Calculated properties

(101)-oriented α-cristobalite SiO2 with 4.9 single surface silanol groups per square nanometer, etch step (*O)SiF(CH3)2 + HF(g) + NH3(g) → *OH + NH3(g) + SiF2(CH3)2(g) (HF breaking the last Si-O back bond, with NH3 as the proton's relay), 1.63 nm² cell by HSE06-D3(BJ)//r²SCAN+rVV10 with a CCSD(T) cluster correction (remark: r2SCAN+rVV10 missed its lab check on barriers; a barrierless path may exist; a higher saddle may lie on the way) → transition-state energy minus the sum of the isolated reactant energies -0.60 eV, backward activation energy E_a,b (adsorbed products as reference) 0.42 eV